Simulation summary

Crystal; Symmetry; System; Method; Remark; Surface energy [J/m²]; expt.
ordered Mg₀.₅Cd₀.₅SnP₂; I4̄, No. 82; (102) surface plane; r²SCAN+rVV10; -; 0.90; -
RbScTe₃Zn; Cmcm, No. 63; (041) surface plane; r²SCAN+rVV10; -; 0.42; -
Mo₂N₆Pr₃; I4/mmm, No. 139; (110) surface plane; DFT (r2SCAN); -; 1.21; -
TaW2; Fmmm; (113) surface; r²SCAN+rVV10; -; 3.61; -
Li3Zn2F7; Cmc21; (111) surface; DFT (r2SCAN); -; 0.64; -
NaMnCl4; P2/c; (11-1) surface; r²SCAN+rVV10; -; 0.19; -
Li2SrBi2; P4/nmm; (111) surface; DFT (r2SCAN); -; 0.54; -
TaW₇; Im3̄m, No. 229; (321) surface plane; DFT (r2SCAN); -; 3.78; -
α-Zr; P63/mmc; (20-23) surface; DFT (r2SCAN); -; 1.80; Zr (α (hcp), P63/mmc): mean surface energy 1.9 J/m²
copper germanium sulphide; Imm2, No. 44; (101) surface plane; DFT (r2SCAN); -; 0.37; -
Cu2CdSnTe3Se; Cm; (100) surface; DFT (r2SCAN); may be polar; 0.37; -
BaPd₂Sb₂; P4/nmm, No. 129; (104) surface plane; DFT (r2SCAN); -; 0.72; -
CaIn₂Pd; Cmcm, No. 63; (010) surface plane; DFT (r2SCAN); -; 0.76; -
AgAs3; R-3m; (01-18) surface; r²SCAN+rVV10; perhaps lowered by a distortion; 0.53; -
γ-trimeric sulfur trioxide; -; (230) surface plane; r²SCAN+rVV10; -; 0.13; -
Ba₅Bi₂O₂; P4/mmm, No. 123; (110) surface plane; r²SCAN+rVV10; -; 0.63; -
Co₉HfZr₂; R3̄m, No. 166; (101̄4) surface plane; DFT (r2SCAN); -; 2.38; -
Mo₃Ti; Immm, No. 71; (015) surface plane; DFT (r2SCAN); -; 3.06; -
Ni₄P₃Sc; P4/mmm, No. 123; (001) surface plane, no spin; DFT (r2SCAN); -; 1.37; -
cubic strontium dichloride; -; (331) surface plane; DFT (r2SCAN); -; 0.29; -
NbPd₂; Immm, No. 71; (015) surface plane; DFT (r2SCAN); -; 2.23; -
B20 GeRu; -; (100) surface plane; r²SCAN+rVV10; -; 2.09; -
Al₂Br₈Pb; C2/m, No. 12; (110) surface plane; r²SCAN+rVV10; -; 0.07; -
ordered Mg₀.₂₅Zn₀.₇₅Te; I4̄2m, No. 121; (110) surface plane; r²SCAN+rVV10; -; 0.44; -